Computed values

When a sheet of NbWTeS3 is calculated with PBEsol, the ΔE_mix vs. isostructural 2D NbWS₄ and 2D NbWTe₄ is 12.67 meV/atom.